Calculated properties

crystal, space group, system, functional, remark, result
Sc3Ni4Ge4, Immm, -, r²SCAN, -, density 6.68 g/cm³; energy above competing phases -22 meV/atom; cohesive energy 4.97 eV/atom; states at Fermi level 0.46 per eV per atom
Ca2Sn3O8, C2/m, -, HSE, -, theoretical band gap 4.37 eV
TiTc2Sb, Fm-3m, -, r²SCAN, -, bulk modulus 227 GPa
Cs8LaSm7Ge8Se32, P1, -, HSEsol, -, density 5.12 g/cm³; energy above competing phases 0 meV/atom
ErFe2Si2, I4/mmm, neutral Fe vacancy, r²SCAN, 4f moments left out, change of the net moment by a vacancy -3.04 μB
Zn16Ge15SiAs8P24, P1, -, r2SCANh, -, formation energy -0.29 eV/atom
TiV2N, C2221, -, r²SCAN, -, formation energy -0.90 eV/atom
Bi2O2(TeO3), Aem2, -, "r2SCAN, without spin-orbit coupling, over all directions", -, electron effective mass 0.86 m_e
DyZnPO, R-3m, -, HSE, -, formation energy -2.01 eV/atom
Ga2Hf5N3, R-3m, dilute-limit As incorporation, r²SCAN, -, heat of solution of As on N's site 1.25 eV; heat of solution of As on N's site at saturation 2.92 eV; change of volume by one atom of As on N's site 16.7 Å³
Th5GeSe4, Immm, -, r²SCAN, -, formation energy -1.60 eV/atom
Zn3TeS2, Cc, -, r²SCAN, -, bulk modulus 66 GPa